Compound & Case & Method & Remark & Energy barrier measured from the isolated adsorbed reactants [eV] \\
\hline
reaction Ru(Me-amd)2* + O* → Ru(CH3NC(CH2)NCH3)(Me-amd)* + OH* on Ru(10-11) & Me-amd: N,N'-dimethylacetamidinate & optB88-vdW//rev-vdW-DF2 & the same calculation in rev-vdW-DF2 missed its lab check; a lower path, on which other bonds change too, may exist & 1.39 \\
reaction CH3CCCCH2* + O* → CH3CCCCH* + OH* on the Mo(110) surface & - & optB88-vdW//rev-vdW-DF2 & the same calculation in rev-vdW-DF2 missed its lab check & 1.38 \\
the reaction cyclo[CCH2CH2CHCHCH2CH2CH]* + O* → cyclo[CCH2CH2CCHCH2CH2CH]* + OH* on Ir(211) & - & optB88-vdW//rev-vdW-DF2 & the same calculation in rev-vdW-DF2 missed its lab check & 1.73 \\